PBEsol on r2SCAN geometries gives the recoil ejection of MoF from the surface of F/Mo(110) at a coverage of 7.2 atoms/nm² (kick along the outward normal to the group MoF as a whole with ligands that it shared with its neighbours, which has 10 Mo-Mo, 1 Mo-F and 2 F-Mo bonds to the surface and whose Mo lies 1.40 Å below the highest atom, 0.84 nm² cell at 0 K) (remark: the same calculation in r2SCAN missed its lab check on differences between elements' cohesive energies) an energy to remove a neutral MoF fragment to infinity without any relaxation of 10.03 eV.
RPBE on r2SCAN geometries predicts that the recoil ejection of TiCl from the surface of chlorinated rutile TiO2(110), with 2.6 terminal Cl and 2.6 bridging Cl per nm² (kick along the outward normal to the group TiCl as a whole, which has 5 Ti-O bonds to the surface and whose Ti lies 2.21 Å below the highest atom, 1.15 nm² cell at 0 K) (remark: not checked against measurements) has an energy to remove a neutral TiCl fragment to infinity without any relaxation of 14.57 eV.
RPBE on r2SCAN geometries gives the recoil ejection of O from the surface of initially bare cubic TaN(100), then modified (added O: 2.6 per nm²) (kick along the outward normal to the O atom, which has 1 O-Ta bond to the surface and is outermost, 0.77 nm² cell at 0 K) (remark: not checked against measurements; may be of another electronic state than r2SCAN's) a frozen-geometry removal energy E_rem of neutral O of 8.36 eV.
r2SCAN meta-GGA predicts that the recoil ejection of Si2HCl3 from the surface of surface obtained by adding 6.8 HCl units per nm² to clean Si(100) with p(2×2) dimer buckling (kick along the outward normal to the group Si2HCl3 as a whole, which has 2 Si-Si bonds to the surface and whose Si lies 3.16 Å below the highest atom, 1.18 nm² cell at 0 K) (remark: this method missed its lab check on differences between elements' cohesive energies) has an energy to remove a neutral Si2HCl3 fragment to infinity without any relaxation of 4.99 eV.
RPBE on r2SCAN geometries gives the recoil ejection of SiBr from the surface of β-Si3N4(0001) with 6.0 NH2 and 6.0 NH per nm², then modified (NH2 replaced by Br: 0.7 per nm²) (kick along the outward normal to the group SiBr as a whole, which has 3 Si-N bonds to the surface and whose Si lies 2.30 Å below the highest atom, 1.50 nm² cell at 0 K) (remark: not checked against measurements) an energy to remove a neutral SiBr fragment to infinity without any relaxation of 11.27 eV.
HSE06 on r2SCAN geometries predicts that the recoil ejection of O from the surface of rearranged form of bare monoclinic HfO2(001) (kick along the outward normal to the O atom, which has 3 O-Hf bonds to the surface and lies 1.59 Å below the highest atom, 1.06 nm² cell at 0 K) (remark: not checked against measurements) has a frozen-geometry removal energy E_rem of neutral O of 9.49 eV.
r2SCAN meta-GGA gives the recoil ejection of MgF from the surface of initially bare MgO(100), then modified (O replaced by 2 F: 2.8 per nm²) (kick along the outward normal to the group MgF as a whole with ligands that it shared with its neighbours, which has 3 Mg-F and 1 F-Mg bonds to the surface and whose Mg is outermost, 1.41 nm² cell at 0 K) (remark: not checked against measurements) an energy to remove a neutral MgF fragment to infinity without any relaxation of 10.97 eV.
r2SCAN meta-GGA predicts that the recoil ejection of Zr from the surface of bare ZrN(100) (kick along the outward normal to the Zr atom, which has 5 Zr-N bonds to the surface and lies 0.14 Å below the highest atom, 0.84 nm² cell at 0 K) (remark: not checked against measurements; the free atom's calculated spin isn't the real one's) has a frozen-geometry removal energy E_rem of neutral Zr of 9.71 eV.
PBEsol on r2SCAN geometries gives the recoil ejection of In from the surface of reconstructed amorphous InGaZnO4 with OH (kick along the outward normal to the In atom, which has 6 In-O bonds to the surface and lies 2.19 Å below the highest atom, 1.16 nm² cell at 0 K) (remark: not checked against measurements; a learned potential made the glass) a frozen-geometry removal energy E_rem of neutral In of 12.10 eV.
PBEsol on r2SCAN geometries gives the recoil ejection of H from the surface of free-OH-terminated a-SiO2, reconstructed, then dosed with HCl at 2.8 nm⁻² (kick along the outward normal to the H atom and not to its ligands, which has 1 H-Cl bond to the surface or its ligands and lies 0.90 Å below the highest atom, 1.45 nm² cell at 0 K) (remark: not checked against measurements; a learned potential made the glass) a frozen-geometry removal energy E_rem of neutral H of 4.90 eV.
RPBE on r2SCAN geometries predicts that the recoil ejection of N from the surface of bare tetragonal W2N(001), of the β-Mo2N type (kick along the outward normal to the N atom, which has 5 N-W bonds to the surface and is outermost, 1.46 nm² cell at 0 K) (remark: not checked against measurements) has a frozen-geometry removal energy E_rem of neutral N of 7.86 eV.
RPBE on r2SCAN geometries predicts that the recoil ejection of AlF from the surface of initially bare α-Al2O3(0001), then modified (O replaced by 2 F: 0.7 per nm²) (kick along the outward normal to the group AlF as a whole, which has 2 Al-O and 1 Al-F bonds to the surface and whose Al lies 1.63 Å below the highest atom, 1.37 nm² cell at 0 K) (remark: not checked against measurements) has an energy to remove a neutral AlF fragment to infinity without any relaxation of 9.43 eV.
r2SCAN+rVV10 on r2SCAN geometries predicts that the recoil ejection of O from the surface of clean Cu2O(111) surface (kick along the outward normal to the O atom, which has 4 O-Cu bonds to the surface and lies 1.14 Å below the highest atom, 1.24 nm² cell at 0 K) (remark: not checked against measurements) has a frozen-geometry removal energy E_rem of neutral O of 6.83 eV.
r2SCAN+rVV10 on r2SCAN geometries predicts that the recoil ejection of GeHSiF3 from the surface of Si0.5Ge0.5(100)-(2×1), with one H on each dimer atom, then modified (added HF: 3.3 per nm²) (kick along the outward normal to the group GeHSiF3 as a whole, which has 2 Ge-Ge bonds to the surface and whose Ge lies 3.13 Å below the highest atom, 1.22 nm² cell at 0 K) (remark: not checked against measurements) has an energy to remove a neutral GeHSiF3 fragment to infinity without any relaxation of 4.62 eV.
r2SCAN+rVV10 on r2SCAN geometries gives the recoil ejection of H from the surface of initially bare Cu(111), then modified (added H: 9.1 per nm²) (kick along the outward normal to the H atom, which has 3 H-Cu bonds to the surface and is outermost, 0.66 nm² cell at 0 K) (remark: the same calculation in r2SCAN missed its lab check on differences between elements' cohesive energies) a frozen-geometry removal energy E_rem of neutral H of 2.68 eV.
PBEsol on r2SCAN geometries predicts that the recoil ejection of O from the surface of O/Al(110) at a coverage of 17.8 atoms/nm² (kick along the outward normal to the O atom, which has 2 O-Al bonds to the surface and is outermost, 0.90 nm² cell at 0 K) (remark: the same calculation in r2SCAN missed its lab check on differences between elements' cohesive energies) has a frozen-geometry removal energy E_rem of neutral O of 9.19 eV.
PBEsol on r2SCAN geometries gives the recoil ejection of Al from the surface of initially adsorbate-free NiAl(110) slab with Cl added at an areal density of 4.3 nm⁻² (kick along the outward normal to the Al atom, which has 6 Al-Ni, 4 Al-Al and 1 Al-Cl bonds to the surface and lies 1.92 Å below the highest atom, 0.92 nm² cell at 0 K) (remark: not checked against measurements) a frozen-geometry removal energy E_rem of neutral Al of 6.12 eV.